{"formula": "N2* → 2 N* on Si/Ti-terminated Ti5Si3(0001)", "xc": "rev-vdW-DF2", "remark": "the program warned about an electronic state", "N-N distance in the transition state (breaking bond) [Å]": 1.83, "magnitude of the transition state's imaginary frequency (rigid slab) [cm-1]": 483, "net Bader charge on the adsorbate in the transition state [e]": -2.38, "zero-point correction to the forward barrier [eV]": -0.05}
{"formula": "formation of 2 NH2* from N2H4* on Mo(110) at a precoverage of 7.1 CO nm⁻²", "case": "cell cross-section 1.12 nm^2", "xc": "rev-vdW-DF2", "N-N distance in the transition state (breaking bond) [Å]": 1.91, "magnitude of the transition state's imaginary frequency (rigid slab) [cm-1]": 489, "net Bader charge on the adsorbate in the transition state [e]": -0.14, "zero-point correction to the forward barrier [eV]": -0.14}
{"formula": "formation of 2 NH2* from N2H4* on Ir(111) at a precoverage of 2.9 PF3 nm⁻²", "case": "cell cross-section 1.03 nm^2", "xc": "rev-vdW-DF2", "remark": "the barrier may be too low, as DFT didn't follow the whole path", "N-N distance in the transition state (breaking bond) [Å]": 1.95, "magnitude of the transition state's imaginary frequency (rigid slab) [cm-1]": 241, "net Bader charge on the adsorbate in the transition state [e]": 0.04, "zero-point correction to the forward barrier [eV]": -0.10}